Computed values

VPdAu in I4mm, (100) surface, 11.0 Å film by GGA-PBEsol => work function 4.6 eV
Y₆NiBr₁₀ in P1̄, triclinic, (0 0 1) surface plane, t_film = 8.3 Å by r2SCAN+rVV10 => ionization potential 4.1 eV
In₄Ga₂AlP₇ in R3m, rhombohedral, neutral aluminum antisite on the gallium site (site 1 of 2), 42-atom host supercell, chemical potentials taken from the elemental phases by GGA-PBEsol => defect formation energy -0.4 eV
rhodium diantimonide in P2₁/c, monoclinic, (0 0 1) surface plane, t_film = 9.0 Å by DFT-LDA (remark: doubtful: it includes the strain energy of another functional's geometry) => surface energy 1.1 J/m²
Fe₂Co₃Ir₇ in Cmmm, orthorhombic by GGA-PBEsol => energy of mixing from Fe5Ir7 and Co5Ir7 in the Cmmm structure -13.39 meV/atom, Poisson's ratio (Hill average) 0.246, longitudinal speed of sound in a polycrystal 5.373 km/s, transverse speed of sound in a polycrystal 3.118 km/s, elastic Debye temperature 442.0 K
ordered Sn₀.₂₅Si₀.₂₅Ge₀.₅ in P1, triclinic, antimony on the germanium site (site 8 of 8), 1/16 substitution by r²SCAN => calculated widest gap near the Fermi level 0.239 eV, calculated gap between filled and empty levels 0.000 eV
Cs₂AcLaS₄ in P2/m, monoclinic, neutral cesium-site vacancy (site 1 of 2), 32 atoms per supercell by HLE17 => net spin moment of the cell 1.021 μB, largest spin moment on one atom 0.108 μB
ordered Mg₀.₂Zn₀.₈Se₀.₈Te₀.₁S₀.₁ in C2, monoclinic by r²SCAN => hole mass (harmonic mean over directions) 0.358 m_e, energy of mixing from MgZn4Se4Te and MgZn4Se4S in the Imm2 structure 1.221 meV/atom
Y₅Al₃C₄ in P4/mbm, tetragonal by BEEF-vdW => density of states within about 0.4 eV of the Fermi level 0.332 states/eV per atom
Zr₃O in R3̄c, rhombohedral, (101̄0) surface plane, t_film = 4.8 Å by r2SCAN+rVV10 => work function 3.2 eV
SrIn₂N₂ in P6₃/mmc, hexagonal, neutral indium-site vacancy, 40-atom host supercell, chemical potentials taken from the elemental phases by r2SCAN+D3(BJ) => defect formation energy 4.7 eV
YGaI₄ in C2/m, monoclinic, sheet, 3L by TASK (remark: doubtful: the result may have an error that comes from the set-up or the analysis) => mean electron mass 0.79 electron masses